Simulation summary

crystal; case; method; remark; areal density of Ti(film)–Sr(electrode) contacts [per nm²]; shortest distance from a film titanium atom to an electrode strontium atom [angstrom]; mean contact distance between the film's titanium and the electrode's strontium atoms [angstrom]; areal density of Ba(film)–Sr(electrode) contacts [per nm²]; shortest distance from a film barium atom to an electrode strontium atom [angstrom]; mean contact distance between the film's barium and the electrode's strontium atoms [angstrom]
a shorted capacitor of tetragonal (P4mm) BaTiO3 (001) between SrO-ended SrMoO3(001) electrodes; 17 cation planes thick, ending in TiO2, cubic perovskite SrMoO3 strained to fit the film, abrupt single-domain model, at the interface that the polarization points toward; r²SCAN+rVV10; not checked against measurements; 25.4; 3.36; 3.36; 6.4; 3.88; 3.88